Computed values

When a slab model of the (100) surface of Mn2Fe3 (approximately 10 Å thick, {211} in cubic notation, with chromium replacing the outermost manganese) is calculated with LDA (remark: doubtful), the density of states N(E) averaged over approximately EF ± 0.2 eV is 1.575 states/eV per atom.
When orthorhombic Cu2In2HfSnO8 [Imm2] is calculated with MACE-MPA-0 (machine-learned potential), the mean atomic volume is 13 Å³ per atom.
We ran LDA on a sheet of Ga3Te2Se (remark: doubtful) and found that its electron affinity is 4.0 eV.
We ran HSE06 on molybdenum-site bismuth (BiMo) in triclinic WMoSe4 [P-1] (site fraction 1/4) (remark: doubtful: the step to a band edge, which was taken from another method's bands, may not hold here) and found that its computed HOMO-LUMO energy gap ΔEHL is 0.000 eV.
We ran HSE06 on the (10-10) surface of alpha-quartz SiO2 [P3221] (7.1 Å film) (remark: doubtful: the cell's symmetry or starting geometry may have kept it from a lower structure) and found that its ionization potential is 8.5 eV. In experiments on SiO2 (amorphous), the ionisation energy is 9.4 eV.
We ran HSE06 on monoclinic Sc4AlInN6 [Pm] and found that its computed energy gap is 2.0 eV.
When a tetragonal Ga2AlPAs2(100) slab [I-4m2] (film 4.0 angstroms in thickness) is calculated with HSE06@PBE, the ionization potential is 5.8 eV.
We ran SevenNet-l3i5+D3(BJ) (machine-learned potential) on BaSrZrTiO6 [F-43m] and found that its enthalpy of formation is -3.2 eV atom⁻¹.